Computed values

With r²SCAN, we obtain for LuHfTi2N4 in P2/m a mean distance from the Lu site to its 6 nearest neighbours of 2.285 Å. With HSE06, we obtain for Ca3Lu3As2PS3 in Cm a mean distance from the Lu site to its 6 nearest neighbours of 2.796 Å. Calculations on Rb2LaLuTe4 in P2/m with r²SCAN yield a mean distance from the Lu site to its 6 nearest neighbours of 3.095 Å. With r²SCAN, we obtain for LuY5Bi6 in C2/m a mean distance from the Lu site to its 6 nearest neighbours of 3.124 Å. Calculations on Lu4GeAsSe2 in P2/m with GGA-PBEsol yield a mean distance from the Lu site to its 6 nearest neighbours of 2.812 Å. Calculations on LuScTl2Se4 in P2/m with r²SCAN yield a mean distance from the Lu site to its 6 nearest neighbours of 2.809 Å. With GGA-PBEsol, we obtain for Lu4AsSb2Bi in P2/m a mean distance from the Lu site to its 6 nearest neighbours of 2.969 Å. Calculations on Li2LuMnSe4 in P2/m with r²SCAN yield a mean distance from the Lu site to its 6 nearest neighbours of 2.771 Å.